Computed values

RPBE run on diffusion of the interstitial Cu along the (0001) twin boundary in WC-type TaN (remark: not checked against measurements; a path might leave an antisite behind) finished: migration barrier along the easiest direction, referenced to bulk = -0.08 eV, migration barrier in the easiest direction minus the bulk's, plus the segregation energy = -0.12 eV